wurtzite AlN with O on 12.5% of the anion sites and compensating vacancies on 4.17% of the cation sites, stress-free, Al46N42O6 cell, lowest unconstrained path found for polarization reversal in 48 formula units by r2SCAN (remark: not checked against measurements) -> switching barrier 76.4 meV per formula unit